Computed values

With DFT-HSE06, we obtain for substitutional nickel on the gallium site (NiGa) in β-Ga$_{2}$O$_{3}$ (C2/m, No. 12) (octahedrally coordinated Ga site, q = +1) a minimum principal value of the onsite force-constant tensor Φ$_{ii}$ of the nickel atom of 30.2 eV/Å², an intermediate principal value of the onsite force-constant tensor Φ$_{ii}$ of the nickel atom of 34.2 eV/Å² and an on-site spring constant k$_{max}$ of nickel in the direction of greatest stiffness of 34.5 eV/Å². Calculations on substitutional nickel on the hafnium site (NiHf) in monoclinic HfO$_{2}$ (P2$_{1}$/c, No. 14) (defect charge -2, spin magnetic moment 2 μ$_{B}$) with DFT-r2SCAN yield a minimum principal value of the onsite force-constant tensor Φ$_{ii}$ of the nickel atom of 8.0 eV/Å², an intermediate principal value of the onsite force-constant tensor Φ$_{ii}$ of the nickel atom of 8.1 eV/Å² and an on-site spring constant k$_{max}$ of nickel in the direction of greatest stiffness of 13.5 eV/Å².